DFT results

wurtzite aluminium nitride [P63mc], Zn substituting for Al neighboring an Al vacancy, charge -1, spin 3/2, about Cs symmetry, nucleus: Al with 4 N at 1.86 to 1.89 Å, 5.02 Å from the atom with the most spin, mean of 2 alike / r2SCAN on HSE06 geometries / ²⁷Al quadrupolar coupling constant -2.83 MHz / local spin population from Voronoi analysis -0.002 electrons
θ-Al2O3 [C2/m], Hf on Al's site, charge 0, spin 1/2, on the Al site with 6 O at a mean 1.93 Å, about Cs symmetry, nucleus: Al with 6 O at 1.81 to 1.99 Å, 3.05 Å from the atom with the most spin, mean of 2 alike / HSE06 / ²⁷Al quadrupolar coupling constant -4.93 MHz / η_Q 0.60 / local spin population from Voronoi analysis 0.010 electrons / PAW-sphere s spin population of the atom 0.007 electrons / l = 1 component of the spin population in the atom's PAW sphere 0.003 electrons / d-orbital spin population in the atom's PAW sphere 0.002 electrons